Simulation summary

At the PBEsol level, trigonal Zr₃TiC₂Pb₂ [P3m1] shows a bulk modulus B of 126 GPa.